r2SCAN+rVV10 run on initially bare Al(111), after adsorbing 7.3 S per nm², 0.83 nm² cell (remark: a rebuilt layer, which a real surface needn't reach; from a provisional projection) finished: ICOHP_avg before modification (unbroken backbonds to Al neighbors, lifted surface Al coordinated to 4 added S) = -2.22 eV, bond-averaged ICOHP of the back bonds to Al left intact by the modification (modified surface, outwardly displaced surface Al bound to 4 added S) = -0.46 eV